[r²SCAN] RbLiN2 (Pmmm): largest local moment = 0.15 μ_B, saturation magnetization = 0.00 T, abs((N_↑ − N_↓)/(N_↑ + N_↓)) at EF = 0.00 %, min(E_non-FM) − EFM = -18 meV per magnetic atom
[r2SCAN+U] K2Cu3Se4O12 (P-1, No. 2): largest local moment = 0.71 μ_B, saturation magnetization = 0.00 T, min(E_non-FM) − EFM = -15 meV per magnetic atom
[r²SCAN] Mn3VDy4B16 (Pm, No. 6) (remark: 4f moments left out; the magnetic order is undecided): largest local moment = 2.03 μ_B, saturation magnetization = 0.00 T, abs((N_↑ − N_↓)/(N_↑ + N_↓)) at EF = 0.00 %, min(E_non-FM) − EFM = -1 meV per magnetic atom
[r²SCAN] Ti3W (Fm-3m): largest local moment = 0.98 μ_B, saturation magnetization = 0.38 T, abs((N_↑ − N_↓)/(N_↑ + N_↓)) at EF = 16 %, min(E_non-FM) − EFM = 35 meV per magnetic atom
[r2SCAN+rVV10] PtCuO2 (Pmna, No. 53): largest local moment = 0.58 μ_B, saturation magnetization = 0.00 T, min(E_non-FM) − EFM = -35 meV per magnetic atom
[r2SCAN+U] LiV2O2F (P-3m1): largest local moment = 2.11 μ_B, saturation magnetization = 0.00 T, min(E_non-FM) − EFM = -59 meV per magnetic atom
[r²SCAN] Ga3Y4Ca (I4/mcm, No. 140): largest local moment = 0.06 μ_B, saturation magnetization = 0.04 T, abs((N_↑ − N_↓)/(N_↑ + N_↓)) at EF = 15 %, min(E_non-FM) − EFM = 6 meV per magnetic atom
[r²SCAN] Ca4MnGe (P4/nmm): largest local moment = 3.87 μ_B, saturation magnetization = 0.00 T, abs((N_↑ − N_↓)/(N_↑ + N_↓)) at EF = 0.00 %, min(E_non-FM) − EFM = -298 meV per magnetic atom
[r²SCAN] Be10Mn4SrAs10 (C2/m, No. 12): largest local moment = 4.39 μ_B, saturation magnetization = 0.00 T, min(E_non-FM) − EFM = -34 meV per magnetic atom
[r²SCAN] iron monotelluride (I-4m2, No. 119) (remark: the magnetic order is undecided): largest local moment = 3.27 μ_B, saturation magnetization = 0.00 T; vs expt.: FeTe (P4/nmm): ordered moment 2 μB (for Fe, approximate, slightly off-stoichiometric)
[r²SCAN] FeZn3Cu5S9 (P31m, No. 157): largest local moment = 3.41 μ_B, saturation magnetization = 0.13 T, abs((N_↑ − N_↓)/(N_↑ + N_↓)) at EF = 20 %, min(E_non-FM) − EFM = 6 meV per magnetic atom
[r²SCAN] BaFeN3 (Amm2): largest local moment = 2.06 μ_B, saturation magnetization = 0.00 T, min(E_non-FM) − EFM = -179 meV per magnetic atom
[r2SCAN+rVV10] PtBa4 (Cmmm, No. 65) (remark: the magnetic order is undecided): largest local moment = 0.02 μ_B, saturation magnetization = 0.02 T, abs((N_↑ − N_↓)/(N_↑ + N_↓)) at EF = 23 %
[r²SCAN] IrRu7O16 (Immm, No. 71): largest local moment = 0.70 μ_B, saturation magnetization = 0.03 T, abs((N_↑ − N_↓)/(N_↑ + N_↓)) at EF = 6 %, min(E_non-FM) − EFM = -19 meV per magnetic atom
[r²SCAN] AuCs2 (Pbcn, No. 60) (remark: the magnetic order is undecided): largest local moment = 0.03 μ_B, saturation magnetization = 0.03 T, abs((N_↑ − N_↓)/(N_↑ + N_↓)) at EF = 31 %
[r2SCAN+U] Mg3Mn5O4(BO3)4 (P1) (remark: the magnetic order is undecided): largest local moment = 4.08 μ_B, saturation magnetization = 0.21 T, min(E_non-FM) − EFM = -23 meV per magnetic atom